Simulation summary

r²SCAN predicts that HoCu3Fe4O12 (space group Im-3, No. 204) (remark: 4f moments left out) has a site magnetic moment (max.) of 3.35 μ_B, a magnetization of 0.85 T, a magnitude of the spin polarisation of the Fermi-level density of states of 79 % and an E(lowest non-FM order) − E(FM) of 16 meV per magnetic atom.